DFT results

Mg2TiGeO6 (space group R3)
functional: rigid-ion Morse (force field)
modulus of rigidity (Hill average): 84.57 GPa
polycrystalline Young's modulus (Hill): 218.6 GPa
highest phonon frequency at q = 0 for the cell used in the calculation: 831.1 1/cm
E_mix (ref. MgTiO3 and MgGeO3, both R-3): 3.219 meV/atom
Poisson's ratio νH in the Hill approximation: 0.292
aggregate compressional wave velocity VP: 8.189 km s⁻¹

Bi7SbTe12 (space group R3m)
functional: PET-OMat-S+D3(BJ) (machine-learned potential)
modulus of rigidity (Hill average): 17.79 GPa
polycrystalline Young's modulus (Hill): 46.37 GPa
highest phonon frequency at q = 0 for the cell used in the calculation: 148.5 1/cm
E_mix (ref. Bi2Te3 and Sb2Te3, both R-3m): 0.065 meV/atom
Poisson's ratio νH in the Hill approximation: 0.303

ordered Ga0.5Al0.5As0.5P0.5 (space group I212121)
functional: SevenNet-l3i5 (machine-learned potential)
modulus of rigidity (Hill average): 34.97 GPa
polycrystalline Young's modulus (Hill): 90.42 GPa
E_mix (ref. GaAlAs2 and GaAlP2, both P-4m2): -2.718 meV/atom
Poisson's ratio νH in the Hill approximation: 0.293
Vickers hardness predicted by an empirical model: 5.281 GPa
aggregate compressional wave velocity VP: 5.601 km s⁻¹

TaNb3C2N2 (space group Pm)
functional: SevenNet-0 (machine-learned potential)
modulus of rigidity (Hill average): 134.4 GPa
polycrystalline Young's modulus (Hill): 348.6 GPa
Poisson's ratio νH in the Hill approximation: 0.297

Ni2InSb (space group Pmn21)
functional: SevenNet-0 (machine-learned potential)
modulus of rigidity (Hill average): 17.46 GPa
polycrystalline Young's modulus (Hill): 49.68 GPa

HfGeSi2N4O2 (space group P1)
functional: MACE-MPA-0 (machine-learned potential)
modulus of rigidity (Hill average): 45.61 GPa
polycrystalline Young's modulus (Hill): 117.3 GPa
highest phonon frequency at q = 0 for the cell used in the calculation: 905.1 1/cm
E_mix (ref. GeSiN2O and HfSiN2O, both Cc): 30.47 meV/atom
Poisson's ratio νH in the Hill approximation: 0.286
aggregate compressional wave velocity VP: 5.722 km s⁻¹

BiNbO4 (space group P2/c)
functional: MACE-MPA-0+D3(BJ) (machine-learned potential)
modulus of rigidity (Hill average): 53.60 GPa
polycrystalline Young's modulus (Hill): 143.1 GPa
Poisson's ratio νH in the Hill approximation: 0.335
aggregate compressional wave velocity VP: 5.326 km s⁻¹
transverse elastic wave velocity in the polycrystal: 2.655 km s⁻¹
Debye temperature derived from elastic moduli: 374.2 K

ordered Sr0.5Ca1.5Pd2In (space group P1)
functional: SevenNet-0 (machine-learned potential)
modulus of rigidity (Hill average): 14.49 GPa
polycrystalline Young's modulus (Hill): 39.91 GPa
highest phonon frequency at q = 0 for the cell used in the calculation: 163.2 1/cm
E_mix (ref. Sr2Pd2In and Ca2Pd2In, both C2/c): 5.273 meV/atom
Poisson's ratio νH in the Hill approximation: 0.377
aggregate compressional wave velocity VP: 3.525 km s⁻¹

ordered In0.5Ga0.25Al0.25Sb0.25As0.75 (space group Pmm2)
functional: PBEsol
modulus of rigidity (Hill average): 30.03 GPa
polycrystalline Young's modulus (Hill): 76.86 GPa
highest phonon frequency at q = 0 for the cell used in the calculation: 327.8 1/cm
E_mix (ref. In2GaAlSb4 and In2GaAlAs4, both Pmm2): 7.994 meV/atom
Poisson's ratio νH in the Hill approximation: 0.280
Vickers hardness predicted by an empirical model: 4.534 GPa

Al2InF9 (space group P-3m1)
functional: WC
modulus of rigidity (Hill average): 51.01 GPa
polycrystalline Young's modulus (Hill): 131.3 GPa
highest phonon frequency at q = 0 for the cell used in the calculation: 722.8 1/cm
Poisson's ratio νH in the Hill approximation: 0.287
aggregate compressional wave velocity VP: 7.089 km s⁻¹
transverse elastic wave velocity in the polycrystal: 3.877 km s⁻¹

SnGe4Si4C3 (space group Cm)
functional: MACE-MPA-0 (machine-learned potential)
remark: doubtful: it relaxed to a cell whose proportions differ from the given one's by over 8%
modulus of rigidity (Hill average): 35.80 GPa
polycrystalline Young's modulus (Hill): 94.62 GPa
highest phonon frequency at q = 0 for the cell used in the calculation: 554.8 1/cm
E_mix (ref. Ge5Si4C3 and Sn5Si4C3, both Cm): 23.41 meV/atom

CoCu (space group C2/m)
functional: PET-OMat-S (machine-learned potential)
modulus of rigidity (Hill average): 56.13 GPa
polycrystalline Young's modulus (Hill): 151.6 GPa